## Sr6CuC2N7 [P2_1/c, No. 14], electrons in the conduction band
r2SCAN+SOC results
S at carrier concentration 1e+18 cm⁻³ and T = 900 K: -696 uV/K
S at carrier concentration 1e+19 cm⁻³ and T = 900 K: -498 uV/K
S at carrier concentration 1e+20 cm⁻³ and T = 900 K: -303 uV/K
S at carrier concentration 1e+21 cm⁻³ and T = 900 K: -124 uV/K

## LaOSe [Cmce, No. 64], positive charge carriers (holes)
r2SCAN+SOC results
remark: The undoped crystal's own electrons and holes change the coefficient by 10 μV/K or more up to 10¹⁹ per cm³ at 900 K, and the second set's often at heavier doping and lower temperature too. Those values hang on the gap, and on giving electrons and holes the same relaxation time. r2SCAN usually makes a gap too narrow. HSE06 gives these bands a gap of 1.38 eV
S at carrier concentration 1e+18 cm⁻³ and T = 900 K: 115 uV/K
S at carrier concentration 1e+19 cm⁻³ and T = 900 K: 398 uV/K
S at carrier concentration 1e+20 cm⁻³ and T = 900 K: 224 uV/K
S at carrier concentration 1e+21 cm⁻³ and T = 900 K: 50 uV/K

## NiNb2Se2S4 [C2/m, No. 12], electrons in the conduction band
HSE06+SOC results
S at carrier concentration 1e+18 cm⁻³ and T = 900 K: -6 uV/K
S at carrier concentration 1e+19 cm⁻³ and T = 900 K: -6 uV/K
S at carrier concentration 1e+20 cm⁻³ and T = 900 K: -6 uV/K
S at carrier concentration 1e+21 cm⁻³ and T = 900 K: -7 uV/K

## Rb2P2S6 [Immm, No. 71], electrons in the conduction band
r2SCAN+SOC results
S at carrier concentration 1e+18 cm⁻³ and T = 900 K: -705 uV/K
S at carrier concentration 1e+19 cm⁻³ and T = 900 K: -507 uV/K
S at carrier concentration 1e+20 cm⁻³ and T = 900 K: -309 uV/K
S at carrier concentration 1e+21 cm⁻³ and T = 900 K: -114 uV/K